{"compound": "gas-phase dissociative electron attachment e⁻ + ZnEt(iPr) → Zn(iPr) + C2H5⁻", "method": "ωB97M-V//ωB97X-D3(BJ)", "remark": "not checked against measurements", "minimum energy thermochemically required for the reaction at 0 K [eV]": 2.98}